Relaxed structures from a DFT study of an N vacancy near the interface of amorphous Al2O3 on amorphous Si3N4

They can include metastable forms and reference structures, such as a clean host or a free molecule. Learned potentials proposed many of the starting structures, and made any amorphous part.

A periodic cell (Al52N71O78Si54, charge -2, net moment 1 μB), relaxed in r2SCAN:
255
Lattice="11 0 0 0 11 0 0 0 22.616" pbc="T T T"
Si 0.795 3.359 -0.001
Al 9.332 5.506 0.023
Si 1.023 6.573 0.051
Si 5.851 1.181 0.235
N 6.726 2.675 0.243
O 0.199 4.952 0.247
N 4.525 4.719 0.265
N 10.752 1.972 0.432
O 10.671 7.486 0.364
N 0.11 10.245 0.44
Si 6.035 4.199 0.749
Si 10.028 8.962 0.685
Al 1.989 9.825 0.803
N 2.253 3.308 0.876
Al 8.759 2.379 0.952
O 8.596 0.56 1.11
Si 3.158 1.794 1.086
N 1.989 0.601 1.307
Si 3.048 7.042 1.298
Si 3.2 4.707 1.372
N 6.868 9.142 1.4
Si 0.324 0.678 1.515
N 8.797 6.024 1.705
N 6.048 0.584 1.814
Si 7.477 10.708 1.995
N 2.393 8.527 2.052
N 6.426 4.658 2.348
N 4.653 6.973 2.34
N 9.473 9.003 2.264
Si 5.798 8.302 2.49
N 4.026 1.875 2.564
Si 8.645 7.486 2.626
N 8.828 3.162 2.689
Si 8.128 4.74 2.663
Si 4.849 0.374 3.048
N 10.929 0.318 3.147
N 3.692 4.482 3.064
N 4.783 9.559 3.098
Si 5.096 5.484 3.174
N 7.072 7.473 3.334
Si 3.151 9.203 3.439
Si 9.688 10.144 3.589
N 8.086 10.807 3.64
Si 3.38 2.931 3.741
N 2.838 10.908 3.885
N 1.685 2.493 3.983
Si 1.337 0.821 4.07
N 0.365 4.946 4.134
N 9.487 7.229 4.051
Si 8.843 3.116 4.442
N 5.596 0.705 4.546
N 8.419 4.982 4.456
Si 10.131 5.824 4.691
Si 7.214 6.449 4.713
N 5.693 5.649 4.804
Si 7.205 0.459 4.97
Si 0.704 3.567 4.966
N 2.713 8.764 5.106
N 10.022 9.514 5.168
N 7.657 2.222 5.304
N 4.032 2.775 5.362
N 10.224 2.804 5.493
Si 9.313 7.983 5.587
Si 2.73 10.461 5.593
N 1.173 0.217 5.7
Si 4.901 1.383 5.91
N 7.609 7.507 5.989
N 10.208 6.676 6.228
N 7.191 10.339 6.341
Si 5.184 5.549 6.426
Si 10.863 10.42 6.372
N 1.503 3.706 6.494
Si 2.896 7.81 6.472
N 3.827 0.262 6.622
Si 3.173 3.433 6.691
N 4.583 7.246 6.703
Si 7.168 2.958 6.828
N 9.722 0.522 7.043
N 3.767 4.958 7.039
Si 7.149 8.696 7.085
N 6.04 1.688 7.201
Si 10.018 2.186 7.178
N 1.789 6.718 7.238
N 6.293 4.453 7.299
Si 8.342 10.719 7.55
Si 0.112 6.487 7.589
N 0.395 9.408 7.647
N 8.742 9.019 7.699
N 8.624 2.945 7.829
N 3.13 8.984 7.804
N 3.477 2.515 8.121
Si 0.898 3.888 8.112
Si 3.529 0.824 8.222
Si 2.904 5.831 8.235
Si 4.502 8.012 8.222
N 0.259 2.358 8.46
N 10.729 5.037 8.472
N 6.12 8.469 8.531
Si 1.791 9.646 8.631
Si 10.111 8.836 8.652
N 2.048 0.309 8.827
Si 6.263 1.191 8.85
N 7.611 0.116 9.046
N 10.559 7.313 9.008
Si 6.075 4.173 9.093
N 2.148 4.574 9.054
N 4.776 0.528 9.393
N 3.749 6.895 9.363
Si 8.313 3.335 9.506
N 6.722 2.637 9.583
Si 3.268 3.421 9.591
Si 1.179 1.526 9.69
N 7.522 4.931 9.693
N 4.651 4.321 10.008
Si 10.717 5.96 9.973
N 9.884 9.784 9.995
Si 6.106 8.451 10.276
N 1.558 9.124 10.251
Si 8.354 10.363 10.424
N 2.321 2.464 10.632
Al 3.011 8.095 10.707
N 9.388 3.045 10.804
O 6.093 6.799 10.785
N 4.616 9.123 10.811
Si 4.544 10.853 10.949
N 0.268 0.823 10.974
Al 4.539 5.816 11.041
O 9.457 5.753 11.043
O 0.918 5.996 11.039
Si 7.721 5.973 11.005
Si 0.282 10.046 10.955
N 7.402 9.101 11.143
Si 9.849 1.61 11.602
N 8.654 0.442 11.676
O 3.205 0.136 11.874
O 3.405 6.893 11.963
N 5.669 0.386 12.129
Al 9.324 4.269 12.189
Al 2.664 1.768 12.309
O 0.011 9.566 12.431
O 7.665 4.973 12.471
O 4.95 5.175 12.811
Al 1.05 5.788 12.758
Al 7.359 0.244 12.876
Al 7.384 8.317 12.861
O 4.027 2.742 13.085
O 9.929 2.278 13.205
O 10.639 4.714 13.224
O 2.026 4.39 13.344
Al 5.36 1.704 13.434
Al 4.851 10.149 13.424
Al 4.327 7.201 13.478
O 6.175 7.213 13.502
O 1.482 1.678 13.717
O 1.191 7.172 13.728
Al 9.964 9.701 13.725
Al 6.521 5.458 13.806
O 8.929 8.236 13.789
O 6.681 9.76 13.847
O 7.089 1.71 13.93
Al 0.598 3.31 13.87
Al 3.708 4.369 13.945
O 3.953 8.816 13.925
O 8.774 10.88 14.25
O 4.492 0.52 14.466
Al 8.832 1.7 14.787
O 3.827 6.131 14.794
O 0.313 9.848 14.892
Al 1.032 0.521 15.043
Al 0.917 8.188 15.025
O 7.886 5.954 15.092
O 5.977 4.259 15.155
Al 8.834 7.402 15.387
O 8.754 3.387 15.47
Al 7.502 10.232 15.522
O 10.536 1.235 15.709
O 0.569 3.532 15.658
O 3.408 3.643 15.663
O 10.546 7.395 15.941
O 2.364 0.12 16.118
Al 4.291 0.232 16.191
Al 7.503 4.555 16.182
Al 3.109 6.739 16.241
O 2.224 8.269 16.212
O 8.125 8.75 16.324
O 8.196 0.848 16.417
O 6.062 10.672 16.392
Al 4.973 3.448 16.505
O 1.757 5.649 16.543
Al 10.079 3.54 16.61
Al 1.98 3.901 16.666
O 4.912 1.742 16.856
Al 0.164 6.245 17.125
Al 9.921 0.803 17.339
Al 6.643 1.284 17.262
O 9.783 5.156 17.262
Al 2.36 9.714 17.269
O 6.85 3.172 17.36
O 6.797 5.654 17.554
O 4.156 6.801 17.646
O 4.013 10.109 17.606
O 9.599 2.483 17.953
O 9.583 10.185 18.031
O 4.569 4.121 18.101
Al 5.857 6.958 18.22
Al 8.206 8.959 18.203
O 1.497 3.43 18.311
O 6.35 8.604 18.286
O 0.486 0.826 18.382
O 1.329 9.301 18.584
Al 6.323 4.303 18.742
O 0.823 6.455 18.717
Al 5.419 10.092 18.69
O 6.689 0.408 18.837
O 8.93 7.431 18.826
Al 3.661 6.254 19.303
Al 10.955 10.3 19.275
Al 1.495 1.923 19.429
Al 9.164 5.794 19.445
Al 9.212 3.162 19.501
O 7.925 4.485 19.597
O 3.279 1.81 19.708
Al 4.047 3.384 19.693
O 10.346 4.493 19.734
O 5.37 6.169 19.828
Al 1.243 7.839 19.779
Al 1.105 4.828 19.881
O 3.062 7.766 19.945
O 2.95 4.813 19.968
O 8.002 9.487 20.003
O 5.733 3.43 20.21
O 4.505 10.156 20.2
Al 7.894 0.325 20.308
O 8.137 2.129 20.402
O 10.832 8.793 20.366
O 9.801 0.283 20.459
Al 9.172 8.209 20.606
O 1.431 0.557 20.733
Al 3.341 0.355 21.009
O 1.044 3.214 20.956
O 1.084 6.373 21.032
O 9.11 6.468 21.117
Al 4.068 8.652 21.209
Al 7.287 3.544 21.266
O 5.861 8.105 21.5
Al 10.95 0.561 21.71
O 6.728 0.083 21.785
Al 5.329 6.264 21.863
O 2.914 9.763 21.961
O 6.799 5.2 22.16
O 8.78 8.926 22.23
Al 6.975 9.269 22.211
O 8.901 3.806 22.313
N 4.199 1.287 22.411
O 3.858 7.261 22.416

A periodic cell (Al52N71O78Si54, charge -1), relaxed in r2SCAN:
255
Lattice="11 0 0 0 11 0 0 0 22.616" pbc="T T T"
Al 9.331 5.503 0.022
Si 1.021 6.572 0.044
Si 5.848 1.175 0.233
N 6.724 2.669 0.239
O 0.196 4.952 0.238
N 4.524 4.717 0.272
N 10.749 1.97 0.425
O 10.671 7.485 0.36
N 0.111 10.243 0.437
Si 6.035 4.192 0.75
Si 10.03 8.961 0.682
Al 1.988 9.822 0.81
Al 8.758 2.371 0.943
N 2.25 3.305 0.874
O 8.598 0.551 1.107
Si 3.156 1.792 1.088
N 1.986 0.601 1.314
Si 3.047 7.034 1.302
Si 3.198 4.702 1.379
N 6.871 9.127 1.395
Si 0.318 0.676 1.509
N 8.801 6.012 1.704
N 6.051 0.573 1.809
Si 7.479 10.694 1.986
N 2.393 8.516 2.057
N 6.432 4.646 2.349
N 4.66 6.963 2.346
N 9.479 8.991 2.261
Si 5.807 8.289 2.492
N 4.029 1.866 2.567
Si 8.654 7.474 2.624
N 8.834 3.147 2.683
Si 8.135 4.726 2.659
Si 4.852 0.36 3.039
N 10.924 0.317 3.141
N 3.697 4.473 3.07
N 4.792 9.546 3.097
Si 5.103 5.473 3.173
N 7.083 7.463 3.341
Si 3.163 9.185 3.439
Si 9.693 10.133 3.58
N 8.087 10.781 3.634
Si 3.387 2.923 3.745
N 2.837 10.892 3.871
Si 1.341 0.816 4.049
N 1.697 2.486 3.994
N 9.506 7.21 4.041
N 0.384 4.923 4.129
Si 8.854 3.097 4.433
N 5.596 0.682 4.545
N 8.434 4.963 4.455
Si 10.154 5.807 4.681
Si 7.231 6.426 4.71
N 5.706 5.631 4.804
Si 7.207 0.425 4.961
Si 0.716 3.556 4.979
N 2.742 8.758 5.127
N 10.04 9.502 5.158
N 7.673 2.183 5.289
N 4.032 2.762 5.375
N 10.233 2.79 5.498
Si 9.348 7.963 5.575
Si 2.729 10.461 5.571
N 1.18 0.225 5.683
Si 4.897 1.359 5.903
N 7.648 7.464 5.996
N 10.264 6.67 6.212
N 7.208 10.301 6.339
Si 5.201 5.51 6.421
Si 10.889 10.409 6.352
N 1.498 3.711 6.525
Si 2.949 7.806 6.492
N 3.817 0.246 6.619
Si 3.17 3.421 6.704
N 4.632 7.221 6.722
Si 7.179 2.894 6.805
N 9.747 0.495 7.049
N 3.789 4.936 7.067
Si 7.191 8.657 7.079
N 6.049 1.629 7.192
Si 10.039 2.159 7.168
N 6.285 4.369 7.271
N 1.845 6.71 7.256
Si 8.366 10.686 7.54
Si 0.163 6.484 7.579
N 0.451 9.411 7.624
N 8.783 8.993 7.685
N 8.624 2.869 7.824
N 3.192 8.955 7.853
N 3.49 2.502 8.136
Si 0.877 3.906 8.148
Si 3.527 0.807 8.214
Si 4.564 7.976 8.242
Si 2.936 5.813 8.26
N 0.254 2.36 8.483
N 10.692 5.052 8.485
N 6.188 8.413 8.561
Si 10.162 8.849 8.617
Si 1.83 9.628 8.634
N 2.051 0.297 8.828
Si 6.268 1.106 8.829
N 7.621 0.042 9.05
Si 6.044 4.054 9.044
N 10.672 7.353 8.972
N 2.15 4.575 9.089
N 4.773 0.461 9.371
N 3.832 6.859 9.4
Si 8.299 3.237 9.484
N 6.709 2.54 9.588
Si 3.267 3.405 9.605
N 7.513 4.807 9.59
Si 1.188 1.513 9.684
N 4.672 4.285 10.017
Si 10.588 6.026 9.96
N 9.926 9.778 9.976
Si 6.201 8.43 10.295
N 1.612 9.125 10.272
Si 8.394 10.322 10.43
N 2.338 2.427 10.639
Al 3.076 8.099 10.701
N 9.361 3.071 10.826
Si 7.675 5.738 10.91
O 9.223 6.191 10.937
O 6.303 6.74 10.852
N 4.709 9.09 10.856
Si 4.589 10.836 10.941
N 0.281 0.814 10.982
Si 0.308 10.024 10.96
Al 4.577 5.788 11.052
O 0.731 5.925 11.071
N 7.485 9.042 11.198
Si 9.852 1.593 11.563
N 8.66 0.431 11.665
O 3.261 0.085 11.936
O 3.442 6.89 11.957
N 5.681 0.439 12.113
Al 2.663 1.743 12.314
Al 9.234 3.995 12.44
O 7.675 4.972 12.448
O 10.99 9.556 12.428
O 4.983 5.154 12.8
Al 0.957 5.808 12.771
Al 7.356 0.306 12.877
Al 7.305 8.462 12.976
O 3.993 2.769 13.07
O 9.838 2.318 13.181
O 2.004 4.449 13.344
O 10.578 4.713 13.262
Al 5.356 1.766 13.424
Al 4.735 10.249 13.389
O 6.162 7.244 13.477
Al 4.305 7.269 13.482
O 1.444 1.698 13.702
O 1.165 7.203 13.709
Al 9.94 9.722 13.72
Al 6.501 5.49 13.825
O 8.88 8.269 13.799
O 7.091 1.783 13.903
Al 0.649 3.36 13.9
Al 3.696 4.404 13.937
O 3.923 8.873 13.925
O 6.617 9.853 13.88
O 8.746 10.908 14.245
O 4.476 0.602 14.472
Al 8.802 1.706 14.83
O 3.831 6.168 14.774
O 0.289 9.876 14.883
Al 0.903 8.216 15.017
Al 1.006 0.545 15.052
O 7.874 5.976 15.066
O 5.977 4.285 15.154
O 8.75 3.414 15.446
Al 8.822 7.424 15.4
Al 7.473 10.27 15.552
O 10.503 1.258 15.703
O 0.585 3.529 15.672
O 3.408 3.682 15.652
O 10.535 7.424 15.933
O 2.347 0.143 16.106
Al 4.273 0.276 16.199
Al 7.503 4.586 16.195
Al 3.098 6.762 16.23
O 2.217 8.294 16.192
O 8.101 8.775 16.323
O 8.167 0.877 16.423
O 6.034 10.716 16.407
Al 4.97 3.483 16.513
O 1.744 5.671 16.515
Al 10.078 3.557 16.6
Al 1.992 3.928 16.684
O 4.888 1.781 16.878
Al 0.153 6.267 17.12
O 9.769 5.177 17.212
Al 6.617 1.323 17.291
Al 2.351 9.733 17.264
Al 9.915 0.824 17.355
O 6.833 3.212 17.362
O 6.793 5.69 17.536
O 4.147 6.823 17.631
O 3.995 10.143 17.606
O 9.585 2.508 17.941
O 9.573 10.202 18.025
O 4.544 4.157 18.102
Al 5.847 6.989 18.203
Al 8.197 8.975 18.213
O 1.495 3.45 18.316
O 6.34 8.632 18.279
O 0.478 0.844 18.376
O 1.324 9.311 18.576
O 0.835 6.466 18.702
Al 5.403 10.114 18.692
O 6.678 0.426 18.847
Al 6.296 4.364 18.761
O 8.927 7.442 18.822
Al 3.664 6.249 19.29
Al 10.954 10.311 19.275
Al 1.487 1.937 19.439
Al 9.2 3.185 19.494
Al 9.143 5.815 19.47
O 7.912 4.506 19.595
O 3.269 1.817 19.71
Al 4.037 3.39 19.699
O 10.336 4.518 19.709
O 5.386 6.157 19.793
Al 1.246 7.846 19.775
Al 1.099 4.841 19.877
O 3.068 7.762 19.94
O 2.946 4.822 19.98
O 7.997 9.495 20.004
O 5.724 3.439 20.204
O 4.496 10.16 20.202
Al 7.888 0.334 20.312
O 8.132 2.14 20.389
O 10.832 8.802 20.359
O 9.794 0.289 20.454
Al 9.174 8.224 20.61
O 1.421 0.555 20.725
O 1.027 3.219 20.946
Al 3.332 0.354 21.012
O 1.072 6.383 21.022
O 9.099 6.484 21.128
Al 4.063 8.651 21.209
Al 7.278 3.544 21.263
O 5.858 8.096 21.489
Al 10.943 0.558 21.707
O 6.724 0.08 21.784
Al 5.326 6.264 21.881
O 2.905 9.759 21.962
O 6.794 5.197 22.16
O 8.78 8.937 22.228
Al 6.971 9.263 22.204
O 8.898 3.805 22.302
N 4.195 1.284 22.412
O 3.858 7.262 22.423
Si 0.791 3.358 22.611

A periodic cell (Al52N71O78Si54, net moment 1 μB), relaxed in r2SCAN:
255
Lattice="11 0 0 0 11 0 0 0 22.616" pbc="T T T"
Si 0.934 6.354 0.097
Si 5.849 1.146 0.228
N 6.671 2.67 0.223
N 4.55 4.777 0.24
O 0.242 4.843 0.296
N 10.763 1.96 0.427
O 10.866 7.533 0.438
N 0.12 10.248 0.443
Si 10.082 8.938 0.697
N 2.302 3.276 0.842
Si 6.026 4.176 0.764
Al 1.992 9.838 0.787
Al 8.81 2.371 0.952
O 8.608 0.563 1.096
Si 3.181 1.762 1.084
N 1.995 0.597 1.316
Si 3.217 4.665 1.331
Si 3.183 7.083 1.357
N 6.894 9.126 1.388
Si 0.326 0.67 1.514
N 8.763 6.039 1.669
N 6.068 0.568 1.807
N 2.417 8.519 2.019
Si 7.502 10.699 1.984
N 6.437 4.638 2.347
N 4.684 6.958 2.344
N 9.486 9 2.261
Si 5.826 8.315 2.493
N 4.048 1.868 2.561
Si 8.638 7.495 2.616
N 8.847 3.157 2.676
Si 8.153 4.734 2.664
Si 4.871 0.366 3.039
N 3.694 4.48 3.021
N 10.928 0.322 3.143
N 4.783 9.552 3.076
Si 5.117 5.459 3.18
N 7.072 7.475 3.346
Si 3.152 9.207 3.433
Si 9.7 10.135 3.586
N 8.095 10.787 3.632
Si 3.382 2.921 3.734
N 2.832 10.9 3.867
N 1.695 2.495 3.979
N 9.484 7.21 4.035
Si 1.337 0.825 4.057
N 0.389 4.935 4.117
Si 8.859 3.097 4.432
N 8.435 4.968 4.444
N 5.602 0.681 4.544
Si 10.162 5.82 4.677
Si 7.237 6.434 4.713
N 5.706 5.634 4.799
Si 7.213 0.429 4.965
Si 0.717 3.568 4.973
N 2.74 8.761 5.11
N 10.047 9.502 5.156
N 7.673 2.19 5.282
N 4.035 2.776 5.358
N 10.237 2.797 5.49
Si 9.343 7.97 5.579
Si 2.729 10.465 5.574
N 1.181 0.23 5.684
Si 4.9 1.37 5.898
N 7.645 7.469 5.997
N 10.268 6.679 6.203
N 7.211 10.305 6.337
Si 5.202 5.52 6.424
Si 10.888 10.413 6.355
N 1.5 3.717 6.515
Si 2.947 7.811 6.483
N 3.817 0.259 6.611
Si 3.172 3.43 6.698
N 4.634 7.232 6.713
Si 7.181 2.903 6.803
N 9.745 0.503 7.039
N 3.787 4.947 7.058
Si 7.189 8.664 7.083
N 6.052 1.636 7.184
Si 10.041 2.166 7.167
N 1.844 6.716 7.247
N 6.286 4.378 7.264
Si 8.368 10.692 7.54
Si 0.162 6.491 7.576
N 0.449 9.416 7.625
N 8.787 8.997 7.678
N 8.626 2.879 7.817
N 3.189 8.966 7.835
N 3.495 2.511 8.127
Si 0.878 3.912 8.142
Si 3.528 0.816 8.211
Si 4.561 7.988 8.236
Si 2.934 5.822 8.257
N 0.257 2.366 8.476
N 10.692 5.057 8.476
N 6.185 8.422 8.559
Si 10.162 8.853 8.621
Si 1.829 9.636 8.632
N 2.051 0.305 8.822
Si 6.269 1.114 8.826
N 7.622 0.049 9.047
Si 6.045 4.065 9.041
N 10.669 7.356 8.97
N 2.15 4.58 9.082
N 4.773 0.471 9.368
N 3.827 6.872 9.393
Si 8.301 3.248 9.479
N 6.71 2.55 9.579
Si 3.268 3.412 9.6
N 7.512 4.819 9.585
Si 1.189 1.52 9.682
N 4.671 4.297 10.011
Si 10.588 6.026 9.957
N 9.924 9.785 9.978
Si 6.197 8.44 10.295
N 1.611 9.134 10.269
Si 8.393 10.332 10.433
N 2.342 2.432 10.635
Al 3.075 8.109 10.702
N 9.362 3.08 10.821
Si 7.671 5.747 10.907
O 9.226 6.183 10.94
O 6.299 6.749 10.851
N 4.706 9.102 10.855
Si 4.59 10.849 10.94
N 0.281 0.825 10.981
Si 0.309 10.034 10.961
Al 4.575 5.796 11.052
O 0.733 5.923 11.067
N 7.483 9.051 11.198
Si 9.852 1.604 11.564
N 8.66 0.442 11.667
O 3.263 0.093 11.943
O 3.442 6.9 11.956
N 5.681 0.451 12.113
Al 2.655 1.753 12.316
Al 9.234 4.017 12.425
O 7.667 4.983 12.446
O 10.996 9.572 12.433
O 4.975 5.158 12.801
Al 0.95 5.812 12.769
Al 7.355 0.318 12.88
Al 7.298 8.471 12.976
O 3.986 2.775 13.076
O 9.834 2.336 13.185
O 10.567 4.729 13.267
Al 5.355 1.775 13.423
O 1.99 4.45 13.352
Al 4.721 10.261 13.384
Al 4.296 7.28 13.486
O 6.156 7.251 13.48
O 1.436 1.708 13.71
O 1.164 7.205 13.709
Al 9.936 9.729 13.719
Al 6.49 5.497 13.819
O 8.875 8.274 13.8
O 7.09 1.795 13.912
Al 0.627 3.368 13.909
Al 3.684 4.408 13.934
O 3.919 8.883 13.935
O 6.614 9.863 13.883
O 8.745 10.918 14.247
O 4.481 0.61 14.478
Al 8.804 1.72 14.834
O 3.823 6.172 14.776
O 0.278 9.872 14.895
Al 1 0.542 15.05
Al 0.896 8.212 15.017
O 7.864 5.978 15.08
O 5.96 4.287 15.158
Al 8.817 7.428 15.397
O 8.75 3.431 15.477
Al 7.468 10.273 15.547
O 10.504 1.265 15.707
O 0.557 3.566 15.687
O 3.392 3.683 15.658
O 10.531 7.406 15.94
O 2.341 0.14 16.107
Al 4.263 0.27 16.198
Al 7.476 4.58 16.185
Al 3.103 6.765 16.237
O 2.205 8.287 16.201
O 8.102 8.781 16.324
O 8.166 0.879 16.427
O 6.031 10.706 16.424
Al 4.952 3.471 16.508
Al 10.066 3.582 16.638
O 1.752 5.682 16.565
Al 1.978 3.932 16.687
O 4.879 1.772 16.893
Al 0.165 6.292 17.156
Al 6.615 1.312 17.29
O 9.775 5.196 17.32
Al 2.337 9.73 17.263
Al 9.912 0.823 17.353
O 6.828 3.198 17.358
O 6.805 5.681 17.562
O 4.157 6.816 17.64
O 3.985 10.129 17.602
O 9.593 2.504 17.961
O 4.556 4.16 18.104
O 9.559 10.207 18.05
Al 5.851 6.979 18.22
Al 8.198 8.97 18.207
O 1.503 3.44 18.322
O 6.349 8.619 18.292
O 0.479 0.83 18.373
O 1.324 9.293 18.586
Al 6.316 4.331 18.746
Al 5.405 10.107 18.663
O 6.689 0.404 18.846
O 0.819 6.453 18.762
O 8.963 7.454 18.799
Al 3.66 6.235 19.287
Al 10.963 10.302 19.28
Al 1.489 1.922 19.428
Al 9.176 5.786 19.37
Al 9.223 3.163 19.526
O 7.921 4.475 19.602
O 3.275 1.8 19.702
Al 4.028 3.379 19.674
O 10.348 4.494 19.758
O 5.375 6.166 19.833
Al 1.258 7.84 19.812
Al 1.106 4.817 19.9
O 3.073 7.747 19.949
O 2.952 4.808 19.987
O 7.988 9.462 20.044
O 5.715 3.434 20.204
O 4.508 10.153 20.188
Al 7.896 0.299 20.299
O 8.13 2.096 20.37
O 10.848 8.793 20.385
O 9.795 0.268 20.465
Al 9.193 8.207 20.591
O 1.421 0.54 20.716
O 1.052 3.18 20.943
Al 3.332 0.347 20.987
O 1.118 6.353 21.09
O 9.06 6.478 21.073
Al 7.248 3.43 21.224
Al 4.064 8.668 21.191
O 5.854 8.092 21.519
Al 10.949 0.544 21.707
O 6.741 0.067 21.786
Al 5.319 6.299 21.842
O 2.887 9.753 21.933
O 6.856 5.256 22.207
Al 7.015 9.251 22.189
O 8.847 3.768 22.276
O 8.825 8.85 22.252
N 4.201 1.243 22.405
O 3.816 7.296 22.427
Al 8.731 5.52 22.526
Si 0.82 3.316 22.606
